With DFT-LDA, we obtain for As$_{2}$Te$_{5}$ (C2/m, monoclinic) a formation enthalpy of 0.06 eV atom⁻¹.

With PBE0, we obtain for Ag$_{2}$CdGeTe$_{2}$Se$_{2}$ (C2, monoclinic) a V/N of 29.3 Å³ per atom.

With PET-OMat-S+D3(BJ) (machine-learned potential), we obtain for 1T-SnSe$_{2}$ (+4.5% [11$\bar{2}$0] uniaxial strain) (remark: doubtful: it relaxed to a cell whose proportions differ from the given one's by over 8%) an energy relative to the unstrained structure of 9.322 meV atom⁻¹ and a uniaxial tensile stress (negative in compression) of 2.741 GPa.

With DFT (PBEsol), we obtain for Al$_{4}$As$_{2}$PSb (I$\bar{4}$, tetragonal) (lattice parameters set to Ga$_{4}$As$_{2}$PSb values) a frequency of the lowest Γ-point optical mode (negative values denote imaginary frequencies) of 85.63 cm-1.